Simulation summary

* AlHfSi (space group P-62m): AM05 density of states within about 0.2 eV of the Fermi level 0.612 states/eV per atom